formula; symmetry; system; method; remark; result; experiment
MoSSe; -; sheet, +1% biaxial strain in its plane; GGA-PBEsol; doubtful; electron affinity 3.9 eV; -
tin(II) oxide (SnO); Fm3̄m, no. 225; -; optB88-vdW; -; bulk modulus K 89 GPa; SnO (P4/nmm): bulk modulus 35 GPa
Ca2TiSnO6; Fm-3m; -; PBE0; -; calculated lowest direct band-gap energy E_dir 5.668 eV; -
Zr3CN2; C2/m; -; PET-OMat-S (machine-learned potential); -; bulk modulus K 234 GPa; -
In₃Ga₂P₄As; R3m, no. 160; -; GFN1-xTB (tight binding); -; lowest zone-center optical phonon frequency (negative if imaginary) 35.79 cm⁻¹; -
Y2O3; R-3; at 2 GPa; SevenNet-0 (machine-learned potential); -; enthalpy relative to the R3̄c phase 74.51 meV/atom; -
rutile-type silicon(IV) oxide; -; -; GGA-PBE; doubtful; structural energy difference relative to the Cm form 183.6 meV/atom; -
cobalt disilicide (CoSi₂); P4/mmm, no. 123; -; GGA-PBE; doubtful; spin polarization near EF -33.48 %; -
TiSiC₂; P6₃mc, no. 186; -; GGA-PBE; -; volume 12 Å³/atom; -
indium mononitride (InN); P6̄m2, no. 187; -; r²SCAN; -; "mass density 8.188 g/cm^3; average nearest-neighbor distance 2.361 angstrom; a-axis lattice constant 3.216 angstrom; lattice constant c 2.916 angstrom; d_min(In–any atom) 2.361 angstrom"; InN (wurtzite, P63mc): density 6.88 g/cm³ (300 K)
Co₁₀NiAg; P3m1, no. 156; -; GGA-PBE; -; calculated E_gap 0.0 eV; -
K₄ZnP₂; R3̄m, no. 166; -; HSEsol; -; calculated E_gap 1.6 eV; -
RuCoNiSi6; I4mm; -; TPSS; doubtful: it includes the strain energy of another functional's geometry; E_form -0.4 eV per atom; -
Ce₂TaPO₈; Cm, no. 8; -; MACE-MPA-0 (machine-learned potential); -; volume 12 Å³/atom; -
Ba₂Mn₃Fe₁₂Ga₂; R3̄m, no. 166; -; GGA-PBE; -; E_form 0.3 eV per atom; -
BaSrNI; R3m, no. 160; -; GLLB-SC; -; calculated lowest direct band-gap energy E_dir 3.478 eV; -
AuCu₂I₃; P3m1, no. 156; -2.4% [112̄0] uniaxial strain; PBE+D4; -; electron band mass 0.10 m₀; -
Al₂SiO₅; C2/c, no. 15; -; SCAN; doubtful: it includes the strain energy of another functional's geometry; structural energy difference relative to the P1̄ form 80.70 meV/atom; -
InLiO; P4/mmm, no. 123; -; WC; doubtful; electronic DOS in a window of about ±0.2 eV centered on the Fermi energy 0.156 states/eV per atom; -
Y₃Pd₄; R3̄, no. 148; at p = 1 GPa; GGA-PBE; -; "a-axis lattice constant 13.22 angstrom; lattice constant c 5.748 angstrom; mass density 7.933 g/cm^3; average nearest-neighbor distance 2.863 angstrom; shortest Y nearest-neighbour distance 2.861 angstrom; maximum first-shell Y–neighbour separation r_max 3.472 angstrom"; -
K2SeBr6; Fm-3m; +1.5% biaxial strain in the (001) plane; GGA-PBEsol; -; "mass density 3.765 g/cm^3; average nearest-neighbor distance 2.809 angstrom; shortest K nearest-neighbour distance 3.657 angstrom; maximum first-shell K–neighbour separation r_max 3.714 angstrom; εzz (z normal to the (001) plane) -1.681 %"; -
GeSi₅N₈; Pm, no. 6; +1.5% equibiaxial strain in (001); GGA-PBE; -; "mh* (harmonic average over directions) 1.078 m₀; strain-induced change in total energy 6.406 meV/atom; mean biaxial stress (tension positive) 6.192 GPa"; -
CuBiO₂; P3m1, no. 156; -; GW (G₀W₀@PBE); -; calculated lowest direct band-gap energy E_dir 1.474 eV; -
MgZnO₂; P4̄m2, no. 115; -; GGA-PBEsol; -; low-frequency dielectric constant 7; -